cubic IrMnMoGe [F$\bar{4}$3m]
functional: LDA
elastic modulus C$_{12}$: 214.8 GPa
elastic modulus C$_{44}$: 118.9 GPa
maximum atom-resolved spin moment: 2.525 μB
magnetocrystalline anisotropy K per atom (K > 0 for an easy axis): 0.000 meV/atom
MAE per unit volume (positive for easy-axis anisotropy): 0.000 MJ/m³
μ$_{orb}$ of the most magnetic element: 0.068 μB

Sr2NiWO6 [I4/m], +2% uniaxial strain along [001]
functional: vdW-DF-cx
remark: doubtful
m$_{h}$* (harmonic average over directions): 0.776 m_0

rhombohedral InAuSe$_{2}$ [R$\bar{3}$m]
functional: HISS
electronic density of states near the Fermi level (within about 0.2 eV): 0.238 states/eV per atom
average Fermi velocity: 5.319 10⁵ m/s

trigonal Hg$_{2}$Mg$_{4}$STe$_{5}$ [P3m1], external pressure of 1 GPa
functional: PBEsol
electronic density of states near the Fermi level (within about 0.4 eV): 0.303 states/eV per atom